Q: What does DFT-r2SCAN give for the (20-21) face of Ti7Al [P-6m2]?
A: The surface energy is 2.07 J/m².

Task: estimate the DFT-r2SCAN result for Mg3ZnTi4O12 [R3].
Answer: bulk modulus 183 GPa

Task: estimate the DFT-PBEsol result for MgNb6O16 [P1].
Answer: volume 11.7 Å³ per atom

Q: What does r²SCAN+rVV10 give for Ga15P5Se11 [Cm]?
A: The volume is 23.0 Å³ per atom.

Q: What does vdW-DF3-opt2 give for PdSeS [P212121]?
A: The net magnetic moment is 0.00 μB per atom.

Q: What does DFT-r2SCAN give for the (210) face of β-NaFeO2-type magnesium silicon nitride?
A: The surface energy is 2.25 J/m².

Q: What does a fit to the RPA's screening (on r²SCAN's bands) give for 2H-MoSe2 [P63/mmc]?
A: The inverse range of the screening is 1.34 Å⁻¹.

Task: estimate the r²SCAN+U result for Mg3VO4 [Cmmm].
Answer: calculated least direct gap 2.73 eV

Q: What does DFT-r2SCAN give for the (01-12) surface of CaCu2Al [R-3m]?
A: The work function is 3.33 eV.

Task: estimate the r²SCAN+rVV10 result for tetraphosphorus triselenide [P21/m].
Answer: density 3.21 g/cm³, energy above competing phases 23 meV/atom and cohesive energy 3.23 eV/atom

Q: What does DFT-r2SCAN give for BaSr4Ca [P-3m1]?
A: The density is 2.67 g/cm³, the energy above competing phases is 33 meV/atom, the cohesive energy is 1.86 eV/atom and the states at Fermi level is 1.20 per eV per atom.

Q: What does DFT-HSE06 give for Zr3Nb2N6 [P63/mmc]?
A: The net magnetic moment is 0.00 μB per atom.